cubic boron arsenide (F-43m), F_i, defect charge of +1 by r²SCAN (remark: its structure depends on the supercell's size) -> minimum fluorine–boron separation r_min 1.46 Å, minimum fluorine–arsenic separation r_min 1.86 Å, distance between F and its 2nd closest neighboring As atom 2.44 Å, distance between F and its 2nd closest neighboring B atom 2.65 Å, d(F–B) for the 3rd nearest B atom 2.72 Å
SiF3N(CH3)2(a) → SiF2N(CH3)2(a) + F(a) on the Si-terminated (111) face of CoSi2 by r2SCAN+rVV10//rev-vdW-DF2 (remark: not checked against measurements) -> ΔE_rxn (species adsorbed separately) -0.90 eV
LiNbO3-type lithium tantalate, Mg_i by DD-RSH-CAM (remark: a lower state may be missing; the guest may have taken a host atom's site; a further charge may be stable; this method missed its lab check) -> highest stable charge state 2 e
4H-silicon carbide (P6_3mc), V_C–N_C center, 4H polytype, charge 0, spin 1/2, on the hexagonal site of C and the quasi-cubic site of C, about Cs symmetry, nucleus: Si with 4 C at 1.87 to 1.90 Å, 3.06 Å from the atom with the most spin, mean of 2 alike by r2SCAN on HSE06 geometries (remark: rough, as it's sensitive to the k-mesh; the isotropic part lacks core polarization) -> Fermi-contact hyperfine coupling a for silicon-29 -7.89 MHz, ²⁹Si anisotropic HFCC A_aniso (A∥ = A_iso + 2A_aniso) -2.49 MHz
bare wurtzite ZnO(10-10) surface, C atom (in C9H24HfN3; bonded to 3 H and C; one of 3 alike) of the adsorbed product of the step Hf(NEtMe)4 → Hf(NEtMe)3* + NEtMe*, adsorbate coverage of 0.75 per nm² by r2SCAN+rVV10 (remark: the product may have lower forms) -> interatomic distance between bonded C and H atoms 1.09 Å, d(C–C) 1.52 Å, Δz above the uppermost heavy atom of the adsorbate-free surface 4.0 Å
hcp MoH by optB88-vdW//rev-vdW-DF2 (remark: not checked against measurements) -> ΔfH at T = 298 K, harmonic, referenced to Mo(s) + H2(g) at p(H2) = 1 bar 0.028 eV atom⁻¹
a-InGaZnO4 obtained at a quenching rate of 3 K ps⁻¹, 11 O atoms (those within 4 Å of the defect) at interstitial H (charge -1; as H on metal; nearest metals In at 1.8 Å, Ga at 1.9 Å, Ga at 2.5 Å, Ga at 2.8 Å and In at 3.8 Å) by r²SCAN (remark: not checked against measurements; a learned potential made the glass; usually not the lowest form at this charge; includes a lasting rearrangement of the glass; without the cell's charged background, about 0.2 eV higher per unit of positive charge) -> average initial-state O 1s BE shift vs. the same atoms in the defect-free cell -0.17 eV
NH3-mediated Si–N bond cleavage in the Si(OH)3-NHSiH3 cluster model of SiN_x in water, extra explicit waters: 3, etchant: 1 M, mechanism: associative by DLPNO-CCSD(T)/CBS//B3LYP-D4 plus ωB97M-V/SMD solvation (remark: this method missed its lab check) -> G(reactant complex) − G(separated reactants) at 25 °C 15.8 kJ/mol, Gibbs free energy of the first transition state (Si-O bond formation and H transfer) relative to the separated reactants at 25 °C 66.1 kJ/mol, G(first intermediate, adduct) − G(separated reactants) at 25 °C 58.4 kJ/mol, relative free energy of the second transition structure (H transfer) at 25 °C, with the sum of the isolated reactants set to zero 69.7 kJ/mol, Gibbs free energy of the second intermediate (adduct) relative to the separated reactants at 25 °C 36.3 kJ/mol, G(TS3, Si-N forming) − G(separated reactants) at 25 °C 90.2 kJ/mol
V-doped monoclinic Hf0.5Zr0.5O2 (P21/c) with 12.5% of cation sites doped and charge-compensating cation vacancies on 3.12% of cation sites, zero external stress, random alloy modelled by one Zr14Hf13V4O64 SQS by HSE06 (remark: not checked against measurements) -> minimum pseudocubic lattice parameter 5.095 Å, intermediate pseudo-cubic cell parameter 5.126 Å, longest pseudocubic axis 5.352 Å
PSG with a 1:8 P:Si atomic ratio (modeled as Si32P4O74), reaction Si-O + H2O → Si-OH + H-O of one molecule with one Si-O bond, minimum over the sampled bonds of this type by r2SCAN on r2SCAN+rVV10 geometries (remark: barely checked against measurements; the glass is a bond-switching model; probably about 0.2 eV too low, to judge by coupled cluster on molecules) -> ETS (vs. free gas + empty glass) 0.41 eV
gas-phase AlCl(NiPr2) fragmentation yielding AlCl and NiPr2 by PBE0-D3(BJ)//ωB97X-D3(BJ) (remark: not checked against measurements) -> bond dissociation energy (BDE) at 0 K 1.87 eV
hydroxylated α-cristobalite SiO2(101) with 4.9 single silanols per nm², reaction O-Hf(NEt2)3* → O-HfH(NEt2)2* + EtN=CHMe (β-hydride elimination; following O-H* + Hf(NEt2)4 → O-Hf(NEt2)3* + HNEt2; the grafted Hf is bonded to one O and one OH of the surface), cell cross-section 1.63 nm² parallel to the surface by RPBE//r2SCAN+rVV10 (remark: not checked against measurements; other bonds change too) -> Ea,rev (from adsorbed products) 0.26 eV
TiN(111), with a full layer of O in the places of the next N, and H on one O in three, reaction O-[C5H13O2Si]* + MoO2Cl2 → O-MoO2Cl* + [C5H13O2Si]Cl at a full inhibitor layer of trimethoxy(propyl)silane (bound by Si(nPr)(OMe)3 + H* → SiC5H13O2* + CH4O; 1.8 per nm²), 1.62 nm² cell by rev-vdW-DF2//r2SCAN+rVV10 (remark: not checked against measurements; a surface atom is drawn up, over an unknown barrier; from a constrained structure, not a true saddle; other bonds change too; the adsorbed precursor is ionized, so this holds only at about one per cell) -> activation barrier from the adsorbed state 1.09 eV
wurtzite AlN (P63mc), Ru on Al's site, net spin 2 μB at charge -1 and 3 μB at charge -2 by DD-r2SCAN (remark: the spin is unsure) -> mass-weighted atomic displacement between the relaxed -1 and -2 charge states 4.84 amu^½ Å, largest atom displacement on changing charge state, -1/-2 0.46 Å
interstitial F in amorphous In-Zn-O with an In/Zn atomic ratio of 2/1, mean over sites, Fermi level at the conduction band minimum, against ½F2 by DD-PBE0 (remark: a learned potential made the glass; not checked against measurements) -> E_f (q = -1) -3.10 eV
decomposition of CHC* into C2* and H* over Ni/Si-terminated NiSi(010) (lattice constants ordered b < a < c) by r2SCAN+rVV10//rev-vdW-DF2 (remark: not checked against measurements; the surface itself rearranges) -> ΔE_rxn (species adsorbed separately) 0.17 eV
wurtzite GaN with 8.33% B on the cation sublattice, (0001) layer under equibiaxial strain of -3%, one Ga44B4N48 special quasi-random cell, domain-wall-free polarity inversion through the h-BN-like layered structure by r2SCAN+rVV10 -> half of the polarisation reversal 2P_s along the c-axis 150.8 μC/cm², mean anion–cation relative displacement 1.346 Å, path-averaged Z* per anion -2.88 e
formation of CH* and OH* from CHOH* on the Mo/N-terminated (001) facet of β-phase Mo2N by harmonic transition-state theory on RPBE//rev-vdW-DF2 (remark: the saddle has no imaginary mode on a rigid slab) -> lg(k_rev/s⁻¹) at 300 °C, site-normalised, unit coverages -3.7
oxygen interstitial (O_i) in a-In-Ga-Zn-O with In:Ga:Zn = 2:3:1, charge state -1, O–In bond lengths 2.25, 2.44 and 2.56 Å by r²SCAN (remark: a learned potential made the glass) -> net Bader charge of that oxygen atom -0.82 e
(Zn, Si)-codoped w-GaN with Zn on 12.5% and Si on 12.5% of cation sites, cell and ions relaxed to zero stress, one Ga36Zn6Si6N48 SQS cell, single ferroelectric domain by PBEsol (remark: not checked against measurements) -> elastic stiffness constant C11 336 GPa, elastic stiffness constant C12 128 GPa, elastic stiffness constant C13 96 GPa, elastic stiffness constant C33 372 GPa, elastic stiffness constant C44 89 GPa
NHNH on F-precovered Ir(111) (13.6 F/nm²), 1.03 nm² of surface per periodic cell by optB88-vdW//rev-vdW-DF2 (remark: the same calculation in rev-vdW-DF2 missed its lab check on clean surfaces) -> adsorbate binding energy (negative = attractive) -3.40 eV, change in adsorbate binding energy from the clean surface (positive = weakened, negative = strengthened) -1.34 eV
an isolated pair of neutral Na and Ru atoms, lowest electronic state found, relative to the separate atoms by scalar-relativistic MP2 (remark: not checked against measurements) -> pair potential V(r) at r = 1.2 Å 34.36 eV, pair potential V(r) at r = 1.3 Å 21.97 eV, pair potential V(r) at r = 1.4 Å 14.18 eV, pair potential V(r) at r = 1.5 Å 9.387 eV, pair potential V(r) at r = 1.6 Å 6.364 eV, pair potential V(r) at r = 1.8 Å 2.588 eV
O vacancy decorated with 2 H atoms near the amorphous HfO2/amorphous InGaZn4O7 interface, 5.4 Å into the a-HfO2 from interface 1 by r²SCAN (remark: one site in one model; the defect moves or rebonds away from this site; a lower structure may be missing; not checked against measurements) -> total binding energy with respect to 2 isolated H atoms (positive = stable), with the charge state held at +2 4.43 eV
hydrogenated amorphous silicon nitride (SiN:H) with 20% H (modelled as Si44N62H26), reaction Si-H + CH3OH → Si-OCH3 + H2 of one molecule with one Si-H bond, at one 1.48 Å bond picked for a low transition state, with the attacked Si bonded to 1 H and 3 N, and the leaving H to 1 Si, in the product by r2SCAN+rVV10 (remark: the glass is a bond-switching model) -> Bader atomic charge Q of the attacked silicon centre 3.10 e, net atomic charge of the molecule's O from Bader analysis -1.39 e